| crystal | symmetry | case | method | remark | result |
|---|---|---|---|---|---|
| orthorhombic magnesium germanium nitride | - | substitutional Bi impurity at the Mg site, on 1 of 8 sublattice sites | HSE06 hybrid DFT | - | energy of substitution 6.52 eV |
| Ni5Pd3 | Cmmm | - | EAM (force field) | - | cell volume per atom 12.6 Å3/atom |
| AlMn6V5 | Immm | neutral vanadium vacancy (site 1 of 3), periodic cell with 24 atoms | DFT (PBEsol) | doubtful | N(E) within ~0.4 eV of EF 0.695 states/eV per atom; spin polarization around the Fermi energy -34.80 %; total spin magnetic moment of the cell 7.5 μB; maximum local spin moment 1.359 μB |
| Ca3Ag7Zn2 | C2/m | neutral Zn vacancy, 36-atom cell, from the pure elements | HSE06 hybrid DFT | doubtful: it includes the strain energy of another functional's geometry | defect formation energy 0.60 eV |
| L12 Co3Ta | - | substitutional Sb impurity at the Ta site, x_Sb = 25% | HSE12s | - | N(E) within ~0.4 eV of EF 0.327 states/eV per atom |
| Zn2ZrMg | - | (110) thin film, ca. 12 Å thick, outermost magnesium exchanged for lithium | r2SCAN meta-GGA | - | computed energy band gap 0.00 eV |
| AlGaAsSb | Cm | (010)-oriented surface, 13.3 Å slab | DFT (PBEsol) | - | surface formation energy 0.56 J/m² |
| AlCo3Mn2 | Cmmm | (010)-oriented surface, 5.9 Å slab | DFT (PBEsol) | - | average nearest-neighbor distance ⟨dNN⟩ 2.405 Å; height difference between the highest and lowest nuclei in the film 3.906 Å; minimum atomic pair distance r_min 2.395 Å |
| CrHfN | P4/nmm | - | MS1 | - | computed energy band gap 0.00 eV |
| GaBi3O6 | P21/c | (001)-oriented surface, 4.1 Å slab | r2SCAN meta-GGA | doubtful: the cell's symmetry or starting geometry may have kept it from a lower structure | valence band maximum below the vacuum level 4.88 eV |
| NiSnBi | - | (11-20) film, about 8 Å thick (on the ordered crystal's own axes) | HSE06 hybrid DFT | - | computed energy band gap 0.00 eV |
| PbLa2I2 | P-3m1 | - | DFT-LDA | doubtful: the gap is so narrow that the bands may be inverted | mh* (harmonic average over directions) 0.650 m₀ |
| ScPd6Sb | P4/mmm | - | r2SCAN meta-GGA | - | N(E) within ~0.4 eV of EF 0.397 states/eV per atom |
| chromium pentafluoride | C2/c | substitutional Cl impurity at the F site (site 2 of 3), on 1 of 30 sublattice sites | HISS | - | computed energy separation between the highest filled and lowest empty states 2.187 eV; total spin magnetic moment of the cell 6 μB; maximum local spin moment 1.628 μB |
| marcasite-type ruthenium dinitride | - | (001)-oriented surface, 6.7 Å slab | DFT (PBEsol) | - | computed energy band gap 0.00 eV |
| Co5WTi6 | Immm | - | MACE-MPA-0 (machine-learned potential) | - | ΔHf -0.33 eV atom⁻¹ |